Simulation summary

| Formula | Symmetry | Case | Theory | Lowest q = 0 optical phonon frequency ν_opt (minus sign if imaginary) [1/cm] | Average ε_∞ | Direction-averaged n(0) |
|---|---|---|---|---|---|---|
| GaN₄Sc₂Y | R3m | at the lattice parameters of YSc₂InN₄ | r2SCAN meta-GGA | 33.34 | 8.928 | 2.988 |